DFT results

Formula, Space group, Case, Functional, Remark, Result
lanthanum rhodium boride LaRh3B2, P6/mmm, -, DFT (PBEsol), -, mean density of states in a window of roughly ±0.4 eV centred on EF 0.456 states/eV per atom
La-Ga-Al compound La5Ga4Al, P4/mmm, "(101) slab, 14.6 Å thin film", HISS, -, calculated E_gap 0.00 eV
As2BaO6, C2/c, -, HSE06 hybrid DFT, -, calculated largest energy gap near the Fermi level 5.130 eV; calculated HOMO-LUMO energy gap ΔEHL 5.130 eV
V-Mo compound VMo4, C2/m, "(100) slab, 6.3 Å thin film", r²SCAN+SOC, -, γ_surf 3.16 J m⁻²
barium tantalum oxide Ba2Ta5O9, P4/mmm, "N-for-O substitution (site 1 of 4), sublattice concentration 1/18", TM, doubtful: it includes the strain energy of another functional's geometry, energy of substitution 1.65 eV
gold tin bismuth antimonide Au3SnBiSb, Cmcm, -, DFT (PBEsol), -, formation energy from the elements -0.07 eV/atom
holmium nickel borocarbide, I4/mmm, -, r2SCAN meta-GGA, -, mean density of states in a window of roughly ±0.2 eV centred on EF 1.104 states/eV per atom; spin polarization near EF -64.83 %; maximum local spin moment 3.698 Bohr magnetons
Th-Ir-Bi compound ThIrBi, -, "(110)-cut slab, thickness ~7 Å, Sc replacing the outermost Th atoms", r2SCAN meta-GGA, -, mean density of states in a window of roughly ±0.2 eV centred on EF 0.866 states/eV per atom
Pd-Ag-Cu compound Pd12Ag3Cu, P4/mmm, "neutral Pd vacancy defect (site 2 of 5), 32-atom cell, chemical potentials of the pure elements", N12, doubtful: it includes the strain energy of another functional's geometry, E_f 1.45 eV
Ca-Y-Ru compound CaY5Ru4, P4/mmm, -, HSE06 hybrid DFT, -, mean density of states in a window of roughly ±0.2 eV centred on EF 0.485 states/eV per atom
barium ruthenium rhodium phosphide BaRuRhP2, I-4m2, "neutral B at an interstitial site, 25-site supercell", r2SCAN meta-GGA, -, greatest distance moved by any host atom 0.137 angstrom
1T-HfSe2, P-3m1, "S substituting for Se, 1 in 18", MS2, doubtful: it includes the strain energy of another functional's geometry, energy of substitution -0.41 eV